First-principles data

r2SCAN+rVV10 gives the reaction SiH2Cl2(g) + H* → SiHCl2* + H2(g) (exchange with a surface group; the two bonds swap partners) at a surface Ge atom on H-covered Ge(110) (1.36 nm² cell) a TS distance between the Si and Ge atoms that become bonded of 2.78 angstrom, a d(H–H) at the TS (bond formed) of 1.17 angstrom, a TS bond length of the Si–H bond that is cleaved of 1.64 angstrom, a TS bond length of the Ge–H bond that is cleaved of 1.88 angstrom and a lower bound on the imaginary vibrational wavenumber of the transition state of 1098 1/cm.

r2SCAN+rVV10 gives the reaction SiH2Cl2 → SiH2Cl* + Cl* (opening one of the surface's Si-Ge bonds) on Si0.5Ge0.5(100)-(2×1), with one Cl on each dimer atom (1.22 nm² cell) (remark: one random arrangement of the alloy) a Si–Ge separation at the saddle point for the bond that forms of 2.60 angstrom, a Cl–Si separation at the saddle point for the bond that forms of 2.20 angstrom, a d_TS(Si–Cl) of the bond cleaved in the reaction of 2.35 angstrom, a d_TS(Ge–Si) of the bond cleaved in the reaction of 3.50 angstrom and a lower bound on the magnitude of the imaginary vibrational frequency at the transition state of 89 1/cm.